Within GW (G0W0@PBE), CdTe is found to have a calculated Eg^dir of 1.431 eV. As measured, CdTe (F-43m) has a band gap of 1.5 eV (zinc blende).